Calculated properties

Calculations on CdIn₄P₄Se(112̄0) surface [No. 160] (film thickness 6.3 Å) with r²SCAN yield an ionization potential of 5.47 eV.

Calculations on Ti₄GaC₂ [No. 63] with DFT-LDA yield a density of states within about 0.4 eV of the Fermi level of 0.545 states/eV per atom.

With r²SCAN, we obtain for the (11-20) surface of HgZn3S4 [P3m1] (7.7 Å film) an electron affinity of 4.03 eV.

With MACE-MPA-0 (machine-learned potential), we obtain for Ti₂Ni₂Sn [No. 136] a volume of 14.9 Å³ per atom.

Calculations on NbMnIrAl(110) surface [No. 216] (film thickness 4.3 Å) with r²SCAN (remark: doubtful) yield an ionization potential of 4.51 eV.

With PBEsol+U, we obtain for B substituting for O (next to 1 Al and 2 W) in WAlO4 [Cmmm] (25% B) a density of states within about 0.4 eV of the Fermi level of 0.211 states/eV per atom.

Calculations on Pb substituting for In (site 2 of 3) in LaCu6In6 [C2/m] (1 in 12) with HSE12 yield a density of states within about 0.4 eV of the Fermi level of 0.222 states/eV per atom.

Calculations on the (110) surface of PtNi8 [I4/mmm] (10.6 Å film) with SevenNet-l3i5 (machine-learned potential) yield a surface energy of 2.39 J/m².

Calculations on ZrCl₂Br₂ [No. 13] with DFT-LDA (remark: doubtful: it includes the strain energy of another functional's geometry) yield a formation energy of -1.88 eV per atom.

Calculations on Ru-site Zn in Ba₂LaRuO₆ [No. 148] (1 in every 4 substituted) with r2SCAN+rVV10 (remark: not the ground state) yield a substitution energy of 3.89 eV.

Calculations on Al-site Zn (site 2 of 2) in V₁₂Al₃Ge [No. 47] (1 in every 6 substituted) with MACE-MPA-0 (machine-learned potential) yield a substitution energy of 0.61 eV.

With PET-OMAD-S (machine-learned potential), we obtain for a neutral native Ga interstitial in Ta₆Ga₅ [No. 194] (Ta-rich limit, 44-atom supercell) a formation energy of 0.33 eV.

With r²SCAN, we obtain for tantalum diarsenide(110) surface [No. 139] (film thickness 9.6 Å) a calculated band gap of 0.00 eV.

Calculations on Ta3V2Pd [Cmmm] with r²SCAN yield a mean distance from Ta to its 8 nearest neighbours of 2.747 Å.

Calculations on BaSr₅N₃H₃ [No. 157] with PET-OMAD-S (machine-learned potential) yield a bulk modulus of 37 GPa.

With PET-OMat-S (machine-learned potential), we obtain for a neutral vacant Te site (site 6 of 7) in W₂Mo₂STe₇ [No. 156] (36-atom simulation cell, with respect to the elemental phases) (remark: doubtful: it includes the strain energy of another functional's geometry) a formation energy of 2.01 eV.

With r²SCAN, we obtain for Sn-site Co in A15 Ta₃Sn (doped with 12.5% cobalt) a density of states within about 0.4 eV of the Fermi level of 0.965 states/eV per atom.

Calculations on an atomically thin sheet of TaWS₃Se [No. 8] (3-layer stack) with rMS-RPBEl (remark: doubtful) yield a work function of 5.75 eV.

With HISS, we obtain for the (100) surface of YNbSn [P4/nmm] (6.2 Å film) a work function of 3.70 eV.

Calculations on a neutral Si-on-Rh antisite in NbRhSi [Pnma] (24-atom cell) with GGA-PBEsol yield a density of states within about 0.4 eV of the Fermi level of 0.480 states/eV per atom.

Calculations on Y₄CuZn₂Ga(112̄0) surface [No. 166] (film thickness 7.4 Å) with HSE03 (remark: doubtful: it includes the strain energy of another functional's geometry) yield a surface energy of 1.09 J/m².

Calculations on La₄PSeS₂ [No. 119] with r²SCAN yield a bulk modulus of 79 GPa.

With r²SCAN, we obtain for TaFe(110) surface [No. 221] (film thickness 4.3 Å) (remark: doubtful: it includes the strain energy of another functional's geometry) a surface energy of 2.64 J/m².

With HISS, we obtain for InAl₃PAs₃(112̄0) surface [No. 156] (film thickness 8.1 Å) a calculated smallest direct gap of 2.581 eV.